| Formula | Symmetry | Case | Functional | Remark | Surface energy per unit area [J/m²] |
|---|---|---|---|---|---|
| Ca2Cu2PAs | P-6m2, No. 187 | (11-20) surface plane, film thickness 6.1 Å | DFT-PBEsol | - | 1.24 |
| Mg2YAs2 | P-3m1, No. 164 | (0001) surface plane, film thickness 13.7 Å | DFT-PBEsol | - | 0.72 |
| Zr3Au | P4/mmm | (110) surface, 9.0 Å film | DFT-PBEsol | - | 1.78 |
| Hf4PdCu | P4/mmm, No. 123 | (110) surface plane, film thickness 11.2 Å | rev-vdW-DF2 | doubtful: it includes the strain energy of another functional's geometry | 2.08 |
| Hf3Se4 | C2/m, No. 12 | (001) surface plane, film thickness 11.8 Å | DFT-PBEsol | - | 1.41 |
| Ti2Pt3Cu3 | R32, No. 155 | (10-10) surface plane, film thickness 4.0 Å | PET-OMat-S (machine-learned potential) | - | 1.62 |
| ZrInSeS | R3m, No. 160 | (11-20) surface plane, film thickness 3.6 Å | optB86b-vdW | doubtful: it includes the strain energy of another functional's geometry | 0.66 |
| WPd2Ag | P4/mmm, No. 123 | (110) surface plane, film thickness 7.9 Å | EAM (force field) | - | 1.60 |
| Mo3Co3Al2 | R32 | (10-10) surface, 6.0 Å film | SOGGA | doubtful: it includes the strain energy of another functional's geometry | 2.69 |
| KNaGdTaO5 | P4/nmm, No. 129 | (100) surface plane, film thickness 8.5 Å | MACE-MPA-0 (machine-learned potential) | - | 0.71 |
| LaPtPdIn | P63mc | (10-10) surface, 8.0 Å film | PET-OMAD-S (machine-learned potential) | - | 1.31 |
| Sc4RhGa3 | P4/mmm, No. 123 | (110) surface plane, film thickness 7.0 Å | PET-OMAD-S (machine-learned potential) | - | 1.36 |
| Sc2CoSiGe | C2/m, No. 12 | (001) surface plane, film thickness 8.3 Å | DFT-PBEsol | - | 1.44 |
| Ta5Mo4Pt | P4/mmm, No. 123 | (101) surface plane, film thickness 6.3 Å | PET-MAD-S 1.6 (machine-learned potential) | - | 3.24 |
| CsLaTe2 | R3m, No. 160 | (11-20) surface plane, film thickness 9.3 Å | SG4 | doubtful: it includes the strain energy of another functional's geometry | 0.38 |
| Fe2AgAl3 | P4/mmm, No. 123 | (101) surface plane, film thickness 10.9 Å | MACE-MPA-0 (machine-learned potential) | - | 1.71 |
| Pt5NiGe4 | Amm2, No. 38 | (010) surface plane, film thickness 5.2 Å | DFT-r2SCAN | - | 1.26 |
| SrPtO3 | R-3, No. 148 | (10-11) surface plane, film thickness 9.2 Å | DFT-r2SCAN | - | 1.19 |
| La4PdAg3 | P4/mmm, No. 123 | (110) surface plane, film thickness 10.6 Å | DFT-HSE06 | doubtful: it includes the strain energy of another functional's geometry | 0.75 |
| WRh | P4/mmm, No. 123 | (110) surface plane, film thickness 7.7 Å | DFT (LDA) | doubtful: it includes the strain energy of another functional's geometry | 3.58 |
| CePd2Si2 | I4/mmm, No. 139 | (100) surface plane, film thickness 8.3 Å | DFT-r2SCAN | doubtful: it includes the strain energy of another functional's geometry | 1.50 |
| PbClI | P4/nmm | (100) surface, 9.5 Å film | r2SCAN+rVV10 | - | 0.22 |
| Ga4AlN3P2 | C2, No. 5 | (100) surface plane, film thickness 11.5 Å | PBEsol+D3 | doubtful: it includes the strain energy of another functional's geometry | 2.25 |
| BaMgAgGe2 | I-4m2, No. 119 | (100) surface plane, film thickness 4.5 Å | PET-OMAD-S (machine-learned potential) | - | 0.78 |
| LaPtGa3 | I4mm, No. 107 | (100) surface plane, film thickness 6.5 Å | r2SCAN+SOC | doubtful: it includes the strain energy of another functional's geometry | 1.24 |
| K2NiF4-type Ca2SiO4 | I4/mmm, No. 139 | (100) surface plane, film thickness 5.3 Å | SG4 | - | 1.30 |
| Nb5Mo4Al | P4/mmm | (110) surface, 4.6 Å film | r2SCAN+SOC | doubtful: it includes the strain energy of another functional's geometry | 2.51 |
| NiAl5 | P4/mmm, No. 123 | (110) surface plane, film thickness 5.9 Å | DFT-HSE06 | doubtful: it includes the strain energy of another functional's geometry | 1.26 |
| Ir2CoNi | I-4m2, No. 119 | (100) surface plane, film thickness 3.6 Å | HSEsol | doubtful: it includes the strain energy of another functional's geometry | 1.86 |
| Ca2NiCuSn4 | Amm2, No. 38 | (010) surface plane, film thickness 6.5 Å | DFT (LDA) | doubtful: it includes the strain energy of another functional's geometry | 0.90 |
| BaNiGe | Pnma, No. 62 | (100) surface plane, film thickness 8.8 Å | DFT-HSE06 | doubtful: it includes the strain energy of another functional's geometry | 0.74 |
| BaAl2Sn2 | P4/nmm, No. 129 | (100) surface plane, film thickness 10.1 Å | DFT-r2SCAN | - | 0.46 |